DFT results

Calculations on the reaction O-[C4H12NSi]* + Hf(NEtMe)4 → O-Hf(NEtMe)3* + [C4H12NSi]NEtMe (Hf(NEtMe)4 = tetrakis(ethylmethylamido)hafnium) at a full inhibitor layer of bis(dimethylamino)dimethylsilane (bound by SiMe2(NMe2)2 + H* → SiC4H12N* + C2H7N; 2.1 per nm²), less one molecule per cell, on amorphous SiO₂ with 4.1 OH/nm² (A = 1.45 nm², P = 10 Pa) with transition-state theory on r²SCAN+rVV10 (remark: not checked against measurements; one patch of a glass that a learned potential made; the reference layer relaxed to a lower form; the slab has a lower form; with estimated vibrations) yield a log10 of the prefactor of the reaction from the adsorbed state in s⁻¹ (250 °C) of 13.3 and a log10 of the rate constant of the reaction from the adsorbed state in s⁻¹ (250 °C) of -5.5.

With transition-state theory on r²SCAN+rVV10, we obtain for the reaction Ti(NMe2)4 → Ti(NMe2)3* + NMe2* (Ti(NMe2)4 = tetrakis(dimethylamido)titanium) at a full inhibitor layer of butanethiol (bound by BuSH → C4H9S* + ½ H2; 5.7 per nm²), less one molecule per cell, on clean Ru(0001) surface (A = 1.57 nm², P = 10 Pa) (remark: not checked against measurements; from a constrained structure, not a true saddle; with estimated vibrations) a log10 of the prefactor of the reaction from the adsorbed state in s⁻¹ (250 °C) of 8.1 and a log10 of the rate constant of the reaction from the adsorbed state in s⁻¹ (250 °C) of -40.0.

Calculations on the reaction AlMe3 → AlMe2* + Me* (AlMe3 = trimethylaluminium) at a full inhibitor layer of acetic acid (bound by AcOH → C2H3O2* + ½ H2; 7.4 per nm²) on bare W(110) (1.48 nm² cell, gas at 10 Pa) with transition-state theory on r²SCAN+rVV10 (remark: not checked against measurements; from a constrained structure, not a true saddle; with estimated vibrations) yield a log10 of the prefactor of the reaction from the adsorbed state in s⁻¹ (250 °C) of 13.1 and a log10 of the rate constant of the reaction from the adsorbed state in s⁻¹ (250 °C) of -41.7.